Relaxed structures from a DFT study of As on Si's site at the Si core of the Frank partial of vacancy type in SiC (P63mc)

They can include metastable forms and reference structures, such as a clean host or a free molecule. Learned potentials proposed many of the starting structures, and made any amorphous part.

The defect in the perfect supercell (AsC384Si383, charge +1), relaxed in r2SCAN:
768
Lattice="15.992 -20.1532 0 15.992 20.1532 0 0 0 12.3107" pbc="T T T"
As 15.992 -20.149 0
C 15.992 -18.224 0
Si 17.797 -17.615 0
C 17.769 -15.735 0
Si 15.992 -15.108 0
C 10.661 -13.227 0
C 15.992 -13.226 0
C 21.323 -13.227 0
Si 14.214 -12.593 0
Si 19.548 -12.594 0
C 8.884 -10.702 0
C 14.215 -10.701 0
C 19.546 -10.701 0
Si 10.661 -10.077 0
Si 15.992 -10.076 0
Si 21.324 -10.077 0
C 10.661 -8.189 0
C 15.992 -8.189 0
C 21.323 -8.189 0
Si 7.108 -7.559 0
Si 12.438 -7.558 0
Si 17.769 -7.557 0
Si 23.099 -7.559 0
C 7.108 -5.664 0
C 12.438 -5.664 0
C 17.769 -5.664 0
C 23.1 -5.664 0
Si 5.333 -5.043 0
Si 10.662 -5.04 0
Si 15.992 -5.039 0
Si 21.322 -5.04 0
Si 26.651 -5.043 0
C 5.331 -3.151 0
C 10.661 -3.151 0
C 15.992 -3.151 0
C 21.323 -3.151 0
C 26.652 -3.152 0
Si 3.559 -2.525 0
Si 8.886 -2.52 0
Si 14.215 -2.52 0
Si 19.545 -2.52 0
Si 24.873 -2.521 0
C 3.555 -0.626 0
C 8.885 -0.625 0
C 14.215 -0.625 0
C 19.546 -0.626 0
C 24.876 -0.626 0
C 30.172 -0.637 0
Si 5.341 0 0
Si 10.664 -0.001 0
Si 15.992 -0.002 0
Si 21.321 -0.001 0
Si 26.646 0 0
C 5.332 1.888 0
C 10.662 1.887 0
C 15.992 1.887 0
C 21.322 1.887 0
C 26.653 1.887 0
Si 7.113 2.52 0
Si 12.44 2.518 0
Si 17.768 2.518 0
Si 23.097 2.519 0
Si 28.423 2.524 0
C 7.108 4.413 0
C 12.438 4.413 0
C 17.769 4.413 0
C 23.099 4.413 0
C 28.43 4.414 0
Si 5.334 5.04 0
Si 10.663 5.037 0
Si 15.992 5.036 0
Si 21.321 5.037 0
Si 26.649 5.04 0
C 10.662 6.926 0
C 15.992 6.925 0
C 21.322 6.926 0
Si 8.886 7.557 0
Si 14.215 7.555 0
Si 19.545 7.556 0
Si 24.875 7.558 0
C 8.885 9.451 0
C 14.215 9.451 0
C 19.546 9.451 0
Si 10.662 10.074 0
Si 15.992 10.072 0
Si 21.323 10.074 0
C 10.661 11.964 0
C 15.992 11.964 0
C 21.323 11.963 0
Si 12.437 12.591 0
Si 17.769 12.591 0
C 12.438 14.489 0
C 17.769 14.49 0
Si 15.992 15.103 0
C 15.992 17.008 0
Si 14.205 17.602 0
C 15.103 -15.735 1.539
Si 13.322 -15.11 1.539
Si 18.661 -15.11 1.542
C 13.326 -13.226 1.539
C 18.658 -13.226 1.539
Si 11.548 -12.594 1.539
Si 16.881 -12.593 1.539
C 11.55 -10.701 1.539
C 16.881 -10.701 1.539
C 22.211 -10.701 1.539
Si 7.996 -10.078 1.539
Si 13.326 -10.076 1.539
Si 18.658 -10.076 1.539
C 7.996 -8.189 1.539
C 13.326 -8.189 1.539
C 18.657 -8.189 1.539
C 23.988 -8.189 1.539
Si 9.773 -7.558 1.539
Si 15.104 -7.557 1.539
Si 20.434 -7.558 1.539
Si 25.764 -7.56 1.539
C 9.773 -5.664 1.539
C 15.103 -5.664 1.539
C 20.434 -5.664 1.539
C 25.765 -5.664 1.539
Si 7.997 -5.041 1.539
Si 13.327 -5.039 1.539
Si 18.657 -5.039 1.539
Si 23.986 -5.041 1.539
C 2.668 -3.153 1.54
C 7.996 -3.151 1.539
C 13.327 -3.151 1.539
C 18.657 -3.151 1.539
C 23.988 -3.151 1.539
C 29.316 -3.154 1.541
Si 6.222 -2.521 1.539
Si 11.551 -2.52 1.539
Si 16.88 -2.52 1.539
Si 22.209 -2.52 1.539
Si 27.536 -2.525 1.54
C 6.22 -0.626 1.539
C 11.55 -0.625 1.539
C 16.881 -0.626 1.539
C 22.211 -0.626 1.539
C 27.539 -0.627 1.538
Si 2.697 0.007 1.544
Si 8 -0.001 1.539
Si 13.328 -0.002 1.539
Si 18.657 -0.002 1.539
Si 23.985 -0.001 1.539
C 2.667 1.889 1.54
C 7.997 1.887 1.539
C 13.327 1.887 1.539
C 18.657 1.887 1.539
C 23.987 1.887 1.539
C 29.318 1.889 1.539
Si 4.452 2.523 1.54
Si 9.775 2.519 1.539
Si 15.104 2.518 1.539
Si 20.433 2.518 1.539
Si 25.761 2.52 1.539
C 4.443 4.414 1.539
C 9.773 4.413 1.539
C 15.104 4.413 1.539
C 20.434 4.413 1.539
C 25.764 4.413 1.539
Si 7.998 5.038 1.539
Si 13.327 5.036 1.539
Si 18.657 5.036 1.539
Si 23.985 5.038 1.539
C 7.996 6.926 1.539
C 13.327 6.925 1.539
C 18.657 6.925 1.539
C 23.988 6.926 1.539
Si 6.221 7.558 1.539
Si 11.55 7.556 1.539
Si 16.88 7.555 1.539
Si 22.21 7.557 1.539
C 11.55 9.451 1.539
C 16.881 9.451 1.539
C 22.211 9.451 1.539
Si 7.997 10.075 1.539
Si 13.327 10.073 1.539
Si 18.657 10.073 1.539
C 13.327 11.964 1.539
C 18.658 11.964 1.539
Si 15.103 12.59 1.539
Si 20.436 12.592 1.539
C 15.103 14.49 1.539
C 20.436 14.489 1.539
Si 13.324 15.105 1.54
Si 18.661 15.105 1.54
Si 16.886 17.602 1.547
Si 15.089 -17.616 1.562
C 0.906 -0.637 1.569
Si 29.297 0.007 1.562
C 15.992 -18.265 3.079
Si 17.773 -17.629 3.082
C 17.769 -15.739 3.078
Si 15.994 -15.109 3.081
C 10.661 -13.227 3.078
C 15.992 -13.226 3.078
C 21.323 -13.227 3.078
Si 14.214 -12.593 3.078
Si 19.548 -12.594 3.078
C 8.884 -10.702 3.078
C 14.215 -10.701 3.078
C 19.546 -10.701 3.078
Si 10.661 -10.077 3.078
Si 15.992 -10.076 3.078
Si 21.323 -10.077 3.078
C 10.661 -8.189 3.078
C 15.992 -8.189 3.078
C 21.323 -8.189 3.078
Si 7.108 -7.559 3.078
Si 12.438 -7.558 3.078
Si 17.769 -7.557 3.078
Si 23.099 -7.559 3.078
C 7.108 -5.664 3.078
C 12.438 -5.664 3.078
C 17.769 -5.663 3.078
C 23.099 -5.664 3.078
Si 5.333 -5.042 3.079
Si 10.662 -5.04 3.078
Si 15.992 -5.039 3.078
Si 21.322 -5.04 3.078
Si 26.651 -5.042 3.078
C 5.332 -3.152 3.078
C 10.662 -3.151 3.078
C 15.992 -3.151 3.078
C 21.323 -3.151 3.078
C 26.653 -3.152 3.078
Si 3.559 -2.525 3.081
Si 8.886 -2.52 3.078
Si 14.216 -2.52 3.078
Si 19.545 -2.52 3.078
Si 24.873 -2.521 3.078
C 3.555 -0.627 3.081
C 8.885 -0.625 3.078
C 14.215 -0.625 3.078
C 19.546 -0.626 3.078
C 24.876 -0.626 3.077
C 30.207 -0.626 3.078
Si 5.338 -0.001 3.079
Si 10.664 -0.001 3.078
Si 15.992 -0.002 3.078
Si 21.321 -0.001 3.078
Si 26.647 -0.001 3.081
Si 31.973 0.007 3.106
C 5.332 1.887 3.078
C 10.662 1.887 3.078
C 15.992 1.887 3.078
C 21.322 1.887 3.078
C 26.652 1.887 3.077
Si 7.112 2.52 3.078
Si 12.44 2.518 3.078
Si 17.768 2.518 3.078
Si 23.097 2.519 3.078
Si 28.423 2.523 3.083
C 7.108 4.413 3.078
C 12.438 4.413 3.078
C 17.769 4.413 3.078
C 23.099 4.413 3.078
C 28.43 4.414 3.078
Si 5.334 5.04 3.079
Si 10.663 5.037 3.078
Si 15.992 5.036 3.078
Si 21.321 5.037 3.078
Si 26.65 5.04 3.078
C 10.662 6.926 3.078
C 15.992 6.925 3.078
C 21.322 6.926 3.078
Si 8.886 7.557 3.078
Si 14.215 7.555 3.078
Si 19.545 7.556 3.078
Si 24.875 7.558 3.078
C 8.885 9.451 3.078
C 14.215 9.451 3.078
C 19.546 9.451 3.078
Si 10.662 10.074 3.078
Si 15.992 10.072 3.078
Si 21.323 10.074 3.078
C 10.661 11.964 3.078
C 15.992 11.964 3.078
C 21.323 11.964 3.078
Si 12.437 12.592 3.078
Si 17.77 12.591 3.078
C 12.438 14.489 3.079
C 17.769 14.489 3.078
Si 15.992 15.105 3.08
C 15.991 17 3.08
Si 14.213 17.627 3.08
Si 15.1 -17.629 4.622
C 15.103 -15.739 4.616
Si 13.325 -15.112 4.617
Si 18.66 -15.113 4.618
C 13.326 -13.227 4.616
C 18.658 -13.227 4.616
Si 11.548 -12.594 4.617
Si 16.882 -12.593 4.617
C 11.55 -10.701 4.617
C 16.881 -10.701 4.617
C 22.212 -10.702 4.617
Si 7.996 -10.078 4.617
Si 13.326 -10.076 4.617
Si 18.658 -10.076 4.617
C 7.996 -8.189 4.617
C 13.326 -8.189 4.617
C 18.657 -8.189 4.617
C 23.988 -8.189 4.617
Si 9.773 -7.558 4.617
Si 15.103 -7.557 4.617
Si 20.434 -7.558 4.617
Si 25.764 -7.56 4.617
C 9.773 -5.664 4.617
C 15.103 -5.664 4.617
C 20.434 -5.664 4.617
C 25.765 -5.664 4.617
Si 7.997 -5.041 4.617
Si 13.327 -5.04 4.617
Si 18.657 -5.039 4.617
Si 23.987 -5.041 4.617
C 2.666 -3.152 4.617
C 7.997 -3.151 4.617
C 13.327 -3.151 4.617
C 18.657 -3.151 4.617
C 23.988 -3.151 4.617
C 29.318 -3.152 4.617
Si 6.222 -2.521 4.617
Si 11.551 -2.52 4.617
Si 16.88 -2.52 4.617
Si 22.209 -2.52 4.617
Si 27.539 -2.522 4.617
C 0.891 -0.627 4.618
C 6.22 -0.626 4.617
C 11.55 -0.625 4.617
C 16.881 -0.626 4.617
C 22.211 -0.626 4.616
C 27.541 -0.626 4.616
Si 2.67 0.001 4.62
Si 7.999 -0.001 4.617
Si 13.328 -0.002 4.617
Si 18.657 -0.002 4.617
Si 23.985 -0.001 4.617
Si 29.312 0 4.622
C 2.666 1.887 4.617
C 7.997 1.887 4.617
C 13.327 1.887 4.617
C 18.657 1.887 4.617
C 23.987 1.887 4.616
C 29.318 1.888 4.617
Si 4.446 2.521 4.617
Si 9.775 2.519 4.617
Si 15.104 2.518 4.617
Si 20.433 2.518 4.617
Si 25.761 2.52 4.617
C 4.443 4.414 4.617
C 9.773 4.413 4.617
C 15.104 4.413 4.617
C 20.434 4.413 4.617
C 25.765 4.413 4.616
Si 7.998 5.038 4.617
Si 13.327 5.036 4.617
Si 18.657 5.036 4.617
Si 23.986 5.038 4.616
C 7.996 6.926 4.617
C 13.327 6.925 4.617
C 18.657 6.925 4.617
C 23.988 6.926 4.616
Si 6.221 7.558 4.617
Si 11.55 7.556 4.617
Si 16.88 7.555 4.617
Si 22.21 7.557 4.617
C 11.55 9.451 4.617
C 16.881 9.451 4.617
C 22.211 9.451 4.617
Si 7.997 10.075 4.617
Si 13.327 10.073 4.617
Si 18.657 10.073 4.617
C 13.327 11.963 4.617
C 18.658 11.963 4.617
Si 15.103 12.591 4.617
Si 20.435 12.593 4.617
C 15.103 14.489 4.617
C 20.435 14.489 4.617
Si 13.325 15.11 4.617
Si 18.659 15.109 4.617
Si 16.883 17.627 4.62
C 15.993 -18.266 6.155
Si 17.771 -17.631 6.155
C 17.769 -15.739 6.155
Si 15.993 -15.112 6.155
C 10.661 -13.227 6.155
C 15.992 -13.226 6.155
C 21.323 -13.227 6.155
Si 14.215 -12.594 6.155
Si 19.548 -12.594 6.155
C 8.884 -10.702 6.155
C 14.215 -10.701 6.155
C 19.546 -10.701 6.155
Si 10.661 -10.077 6.155
Si 15.992 -10.076 6.155
Si 21.323 -10.077 6.155
C 10.661 -8.189 6.155
C 15.992 -8.189 6.155
C 21.323 -8.189 6.155
Si 7.108 -7.559 6.155
Si 12.438 -7.558 6.155
Si 17.769 -7.557 6.155
Si 23.099 -7.559 6.155
C 7.108 -5.664 6.155
C 12.438 -5.664 6.155
C 17.769 -5.663 6.155
C 23.099 -5.664 6.155
Si 5.333 -5.042 6.155
Si 10.662 -5.04 6.155
Si 15.992 -5.039 6.155
Si 21.322 -5.04 6.155
Si 26.652 -5.042 6.155
C 5.331 -3.151 6.155
C 10.662 -3.151 6.155
C 15.992 -3.151 6.155
C 21.323 -3.151 6.155
C 26.653 -3.151 6.155
Si 3.557 -2.522 6.155
Si 8.886 -2.52 6.155
Si 14.215 -2.52 6.155
Si 19.545 -2.52 6.155
Si 24.874 -2.521 6.155
C 3.555 -0.626 6.155
C 8.885 -0.625 6.155
C 14.215 -0.625 6.155
C 19.546 -0.626 6.155
C 24.876 -0.625 6.155
C 30.207 -0.626 6.155
Si -0.003 0 6.155
Si 5.334 0 6.155
Si 10.663 -0.001 6.155
Si 15.992 -0.002 6.155
Si 21.321 -0.001 6.155
Si 26.649 -0.001 6.155
C 5.331 1.887 6.155
C 10.662 1.887 6.155
C 15.992 1.887 6.155
C 21.322 1.887 6.155
C 26.652 1.887 6.155
Si 7.111 2.519 6.155
Si 12.44 2.518 6.155
Si 17.768 2.518 6.155
Si 23.097 2.519 6.155
Si 28.425 2.522 6.155
C 7.108 4.413 6.155
C 12.438 4.413 6.155
C 17.769 4.413 6.155
C 23.099 4.413 6.155
C 28.43 4.414 6.155
Si 5.333 5.039 6.155
Si 10.663 5.037 6.155
Si 15.992 5.036 6.155
Si 21.321 5.037 6.155
Si 26.651 5.039 6.155
C 10.662 6.926 6.155
C 15.992 6.925 6.155
C 21.322 6.926 6.155
Si 8.886 7.557 6.155
Si 14.215 7.555 6.155
Si 19.545 7.556 6.155
Si 24.875 7.557 6.155
C 8.885 9.451 6.155
C 14.215 9.451 6.155
C 19.546 9.451 6.155
Si 10.662 10.074 6.155
Si 15.992 10.073 6.155
Si 21.323 10.074 6.155
C 10.661 11.964 6.155
C 15.992 11.963 6.155
C 21.323 11.964 6.155
Si 12.437 12.592 6.155
Si 17.769 12.592 6.155
C 12.438 14.489 6.155
C 17.769 14.489 6.155
Si 15.992 15.109 6.155
C 15.992 17.001 6.155
Si 14.214 17.63 6.155
Si 15.1 -17.629 7.689
C 15.103 -15.739 7.694
Si 13.325 -15.112 7.693
Si 18.66 -15.113 7.693
C 13.326 -13.227 7.694
C 18.658 -13.227 7.694
Si 11.548 -12.594 7.694
Si 16.882 -12.593 7.693
C 11.55 -10.701 7.694
C 16.881 -10.701 7.694
C 22.212 -10.702 7.694
Si 7.996 -10.078 7.694
Si 13.326 -10.076 7.694
Si 18.658 -10.076 7.694
C 7.996 -8.189 7.694
C 13.326 -8.189 7.694
C 18.657 -8.189 7.694
C 23.988 -8.189 7.694
Si 9.773 -7.558 7.694
Si 15.104 -7.557 7.694
Si 20.434 -7.558 7.694
Si 25.764 -7.56 7.694
C 9.773 -5.664 7.694
C 15.104 -5.663 7.694
C 20.434 -5.664 7.694
C 25.765 -5.664 7.694
Si 7.997 -5.041 7.694
Si 13.327 -5.04 7.694
Si 18.657 -5.039 7.694
Si 23.987 -5.041 7.694
C 2.666 -3.152 7.694
C 7.996 -3.151 7.694
C 13.327 -3.151 7.694
C 18.657 -3.151 7.694
C 23.988 -3.151 7.694
C 29.318 -3.152 7.694
Si 6.222 -2.521 7.694
Si 11.551 -2.52 7.694
Si 16.88 -2.52 7.694
Si 22.209 -2.52 7.694
Si 27.539 -2.522 7.693
C 0.891 -0.627 7.693
C 6.22 -0.626 7.694
C 11.55 -0.625 7.694
C 16.881 -0.626 7.694
C 22.211 -0.626 7.694
C 27.541 -0.626 7.694
Si 2.669 0.001 7.691
Si 7.999 -0.001 7.694
Si 13.328 -0.002 7.694
Si 18.657 -0.002 7.694
Si 23.985 -0.001 7.694
Si 29.312 0 7.689
C 2.666 1.887 7.694
C 7.996 1.887 7.694
C 13.327 1.887 7.694
C 18.657 1.887 7.694
C 23.987 1.887 7.694
C 29.318 1.888 7.693
Si 4.446 2.521 7.693
Si 9.775 2.519 7.694
Si 15.104 2.518 7.694
Si 20.433 2.518 7.694
Si 25.761 2.52 7.693
C 4.443 4.414 7.694
C 9.773 4.413 7.694
C 15.104 4.413 7.694
C 20.434 4.413 7.694
C 25.764 4.413 7.694
Si 7.998 5.038 7.694
Si 13.327 5.036 7.694
Si 18.657 5.036 7.694
Si 23.986 5.038 7.694
C 7.996 6.926 7.694
C 13.327 6.925 7.694
C 18.657 6.925 7.694
C 23.988 6.926 7.694
Si 6.221 7.558 7.694
Si 11.55 7.556 7.694
Si 16.88 7.555 7.694
Si 22.21 7.557 7.694
C 11.55 9.451 7.694
C 16.881 9.451 7.694
C 22.211 9.451 7.694
Si 7.997 10.075 7.694
Si 13.327 10.073 7.694
Si 18.657 10.073 7.694
C 13.327 11.963 7.694
C 18.658 11.963 7.694
Si 15.103 12.591 7.694
Si 20.435 12.593 7.694
C 15.103 14.488 7.694
C 20.435 14.489 7.694
Si 13.325 15.11 7.693
Si 18.659 15.109 7.693
Si 16.883 17.628 7.691
C 15.992 -18.264 9.232
Si 17.772 -17.629 9.229
C 17.769 -15.739 9.233
Si 15.994 -15.109 9.229
C 10.661 -13.227 9.233
C 15.992 -13.226 9.233
C 21.323 -13.227 9.233
Si 14.214 -12.593 9.232
Si 19.548 -12.594 9.232
C 8.884 -10.702 9.233
C 14.215 -10.701 9.233
C 19.546 -10.701 9.233
Si 10.661 -10.077 9.233
Si 15.992 -10.076 9.233
Si 21.323 -10.077 9.233
C 10.661 -8.189 9.233
C 15.992 -8.189 9.233
C 21.323 -8.189 9.233
Si 7.108 -7.559 9.233
Si 12.438 -7.558 9.233
Si 17.769 -7.557 9.233
Si 23.099 -7.559 9.233
C 7.108 -5.664 9.233
C 12.438 -5.664 9.233
C 17.769 -5.663 9.233
C 23.099 -5.664 9.233
Si 5.333 -5.042 9.232
Si 10.662 -5.04 9.233
Si 15.992 -5.039 9.233
Si 21.322 -5.04 9.233
Si 26.651 -5.042 9.232
C 5.332 -3.152 9.233
C 10.661 -3.151 9.233
C 15.992 -3.151 9.233
C 21.323 -3.151 9.233
C 26.653 -3.152 9.232
Si 3.559 -2.525 9.23
Si 8.886 -2.52 9.233
Si 14.215 -2.52 9.233
Si 19.545 -2.52 9.233
Si 24.873 -2.521 9.233
C 3.555 -0.627 9.23
C 8.885 -0.625 9.233
C 14.215 -0.625 9.233
C 19.546 -0.626 9.233
C 24.876 -0.626 9.233
C 30.206 -0.626 9.232
Si 5.338 -0.001 9.231
Si 10.663 -0.001 9.233
Si 15.992 -0.002 9.233
Si 21.321 -0.001 9.233
Si 26.647 -0.001 9.229
Si 31.973 0.007 9.205
C 5.331 1.887 9.232
C 10.662 1.887 9.233
C 15.992 1.887 9.233
C 21.322 1.887 9.233
C 26.652 1.887 9.233
Si 7.112 2.52 9.233
Si 12.44 2.518 9.233
Si 17.768 2.518 9.233
Si 23.097 2.519 9.233
Si 28.423 2.523 9.227
C 7.108 4.413 9.233
C 12.438 4.413 9.233
C 17.769 4.413 9.233
C 23.099 4.413 9.233
C 28.43 4.414 9.233
Si 5.334 5.04 9.232
Si 10.663 5.037 9.233
Si 15.992 5.036 9.233
Si 21.321 5.037 9.233
Si 26.65 5.04 9.232
C 10.662 6.926 9.233
C 15.992 6.925 9.233
C 21.322 6.926 9.233
Si 8.886 7.557 9.233
Si 14.215 7.555 9.233
Si 19.545 7.556 9.233
Si 24.875 7.558 9.233
C 8.885 9.451 9.233
C 14.215 9.451 9.233
C 19.546 9.451 9.233
Si 10.662 10.074 9.233
Si 15.992 10.073 9.233
Si 21.323 10.074 9.233
C 10.661 11.964 9.233
C 15.992 11.964 9.233
C 21.323 11.964 9.233
Si 12.437 12.592 9.232
Si 17.77 12.591 9.233
C 12.438 14.489 9.232
C 17.769 14.489 9.233
Si 15.992 15.105 9.23
C 15.991 17 9.23
Si 14.213 17.628 9.23
Si 15.089 -17.616 10.748
C 0.906 -0.637 10.742
Si 29.297 0.007 10.748
C 15.103 -15.735 10.771
Si 13.322 -15.11 10.771
Si 18.661 -15.11 10.769
C 13.326 -13.226 10.772
C 18.658 -13.226 10.772
Si 11.548 -12.594 10.771
Si 16.881 -12.593 10.771
C 11.55 -10.701 10.772
C 16.881 -10.701 10.772
C 22.212 -10.702 10.772
Si 7.996 -10.078 10.772
Si 13.326 -10.076 10.772
Si 18.658 -10.076 10.772
C 7.996 -8.189 10.772
C 13.327 -8.189 10.772
C 18.657 -8.189 10.772
C 23.988 -8.189 10.772
Si 9.773 -7.558 10.772
Si 15.103 -7.557 10.772
Si 20.434 -7.558 10.772
Si 25.764 -7.56 10.772
C 9.773 -5.664 10.772
C 15.103 -5.664 10.772
C 20.434 -5.664 10.772
C 25.765 -5.664 10.772
Si 7.997 -5.041 10.772
Si 13.327 -5.04 10.772
Si 18.657 -5.039 10.772
Si 23.986 -5.041 10.772
C 2.668 -3.154 10.771
C 7.996 -3.151 10.772
C 13.327 -3.151 10.772
C 18.657 -3.151 10.772
C 23.988 -3.151 10.772
C 29.316 -3.154 10.77
Si 6.222 -2.522 10.771
Si 11.551 -2.52 10.772
Si 16.88 -2.52 10.772
Si 22.209 -2.52 10.772
Si 27.535 -2.525 10.771
C 6.22 -0.626 10.771
C 11.55 -0.625 10.772
C 16.881 -0.626 10.772
C 22.211 -0.626 10.772
C 27.539 -0.627 10.772
Si 2.697 0.007 10.767
Si 8 -0.001 10.772
Si 13.328 -0.002 10.772
Si 18.657 -0.002 10.772
Si 23.985 -0.001 10.771
C 2.667 1.889 10.771
C 7.997 1.887 10.772
C 13.327 1.887 10.772
C 18.657 1.887 10.772
C 23.987 1.887 10.772
C 29.317 1.889 10.771
Si 4.452 2.523 10.77
Si 9.775 2.519 10.772
Si 15.104 2.518 10.772
Si 20.433 2.518 10.772
Si 25.76 2.52 10.771
C 4.443 4.414 10.772
C 9.773 4.413 10.772
C 15.104 4.413 10.772
C 20.434 4.413 10.772
C 25.764 4.413 10.772
Si 7.998 5.038 10.772
Si 13.327 5.036 10.772
Si 18.657 5.036 10.772
Si 23.985 5.038 10.772
C 7.996 6.926 10.772
C 13.327 6.925 10.772
C 18.657 6.925 10.772
C 23.988 6.926 10.772
Si 6.221 7.558 10.772
Si 11.55 7.556 10.772
Si 16.88 7.555 10.772
Si 22.21 7.557 10.772
C 11.55 9.451 10.772
C 16.881 9.451 10.772
C 22.211 9.451 10.772
Si 7.997 10.075 10.772
Si 13.327 10.073 10.772
Si 18.657 10.073 10.772
C 13.327 11.964 10.772
C 18.658 11.964 10.772
Si 15.103 12.591 10.772
Si 20.436 12.592 10.772
C 15.103 14.49 10.772
C 20.436 14.489 10.772
Si 13.324 15.105 10.77
Si 18.661 15.105 10.771
Si 16.886 17.602 10.764
